Simulation summary

BaMgHfSe4 in Pnma, no. 62
functional: r2SCAN meta-GGA
volume: 26.4 Å³/atom